compound  symmetry  case  functional  remark  c-axis length [Å]
Hf$_4$N$_3$  R3m  zirconium incorporated on the hafnium sublattice (ZrHf) (site 2 of 4), 25% Zr doping  PBE  doubtful  31.84